Formula  Space group  System  Method  Remark  Result
Mg3Zn4S5Se2  R3m  +3.6% shear strain between [0001] and [11-20]  SevenNet-0+D3(BJ) (machine-learned potential)  -  energy relative to the unstrained cell 1.580 meV/atom; shear stress 0.644 GPa
LaAgOSe  P4/nmm  uniaxial [001] strain of +2%  MACE-MPA-0 (machine-learned potential)  -  energy relative to the unstrained cell 1.423 meV/atom; uniaxial stress, positive in tension 1.144 GPa
Sn7C  P-43m  +4.5% shear strain between [001] and [110]  PET-MAD-S 1.6 (machine-learned potential)  -  energy relative to the unstrained cell 5.039 meV/atom; shear stress 1.187 GPa
ilmenite-type MgGeO₃  R-3  (10-10) in-plane biaxial strain of +1.5%  PBEsol  -  energy relative to the unstrained cell 4.445 meV/atom; mean in-plane stress, positive in tension 4.747 GPa
BaHfP₂O₈  C2/m  uniaxial [001] strain of -1.5%  PET-OMat-S (machine-learned potential)  -  energy relative to the unstrained cell 0.938 meV/atom; uniaxial stress, positive in tension -1.266 GPa
N  C2/c  +2% axial strain along [001] at fixed cross-section  PET-OMAD-S+D3(BJ) (machine-learned potential)  doubtful: it relaxed to a cell whose proportions differ from the given one's by over 8%  energy relative to the unstrained cell 0.437 meV/atom; uniaxial stress, positive in tension 0.079 GPa
Mg₂Ga₃AlO₈  R3m  -2.25% biaxial strain in (0001), no Poisson relaxation  PBEsol  -  energy relative to the unstrained cell 15.06 meV/atom; mean in-plane stress, positive in tension -11.12 GPa
SnGe₅S₂Te₄  Cm  uniaxial [100] strain of -2%  PBEsol  doubtful: a reported test of magnetic order or of stability may not show what is said of it  energy relative to the unstrained cell -0.433 meV/atom
ilmenite CdSnO3  R-3  +1.5% uniaxial strain along [11-20]  r2SCAN  -  energy relative to the unstrained cell 1.634 meV/atom; uniaxial stress, positive in tension 2.717 GPa
15R-ZnS  -  uniaxial [11-20] strain of +2.4%  MACE-MPA-0 (machine-learned potential)  -  energy relative to the unstrained cell 2.948 meV/atom; uniaxial stress, positive in tension 1.933 GPa
NiAs-type MgSe  -  +3% biaxial strain in (0001), no Poisson relaxation  PBEsol  -  energy relative to the unstrained cell 15.21 meV/atom; mean in-plane stress, positive in tension 4.232 GPa
Y₂S₂Se  Immm  +2.25% [010]/[100] shear strain  PBEsol  -  energy relative to the unstrained cell 1.120 meV/atom; shear stress 0.597 GPa
Pb2Cd2S3Te  Pm  +4.5% uniaxial strain along [010], other dimensions held  SevenNet-0 (machine-learned potential)  -  energy relative to the unstrained cell 6.392 meV/atom; uniaxial stress, positive in tension 1.385 GPa
YAl₂  P6/mmm  (0001) in-plane biaxial strain of +1%  MACE-MPA-0 (machine-learned potential)  -  energy relative to the unstrained cell 2.105 meV/atom; mean in-plane stress, positive in tension 1.600 GPa
CdHg₅S₄Te₂  P3m1  uniaxial [11-20] strain of +2%  Stillinger-Weber (force field)  -  energy relative to the unstrained cell 1.712 meV/atom; uniaxial stress, positive in tension 1.002 GPa
t-HfO₂  -  (100) in-plane biaxial strain of +2.4%  PBEsol  -  energy relative to the unstrained cell 10.65 meV/atom; mean in-plane stress, positive in tension 6.055 GPa
ScAl₃N₄  P3m1  (0001) in-plane biaxial strain of +0.5%  r2SCAN+rVV10  -  energy relative to the unstrained cell 0.614 meV/atom; mean in-plane stress, positive in tension 1.790 GPa
ScGa₂AlN₄  P-4m2  (110) in-plane biaxial strain of -1%  optB88-vdW  -  energy relative to the unstrained cell 1.645 meV/atom; mean in-plane stress, positive in tension -2.125 GPa
MgCO₃  P321  uniaxial [0001] strain of +2%  r2SCAN  -  energy relative to the unstrained cell 1.567 meV/atom; uniaxial stress, positive in tension 3.034 GPa
LaGaSe₂  P2₁  (001) in-plane biaxial strain of +3%  LDA  -  energy relative to the unstrained cell 16.13 meV/atom; mean in-plane stress, positive in tension 3.595 GPa
Al₂O₃  R3m  (0001) in-plane biaxial strain of +3%  PBEsol  -  energy relative to the unstrained cell 25.55 meV/atom; mean in-plane stress, positive in tension 14.14 GPa
rhombohedral GeTe  -  -2.4% biaxial strain in (10-10), no Poisson relaxation  LDA  -  energy relative to the unstrained cell 12.76 meV/atom; mean in-plane stress, positive in tension -3.445 GPa
Pb₂SnSTe₂  P3m1  (0001) in-plane biaxial strain of +0.8%  LDA  -  energy relative to the unstrained cell 0.782 meV/atom; mean in-plane stress, positive in tension 0.568 GPa
CoPt₄Ni  P4/mmm  uniaxial [100] strain of +0.75%  MACE-MPA-0 (machine-learned potential)  -  energy relative to the unstrained cell 0.631 meV/atom; uniaxial stress, positive in tension 1.851 GPa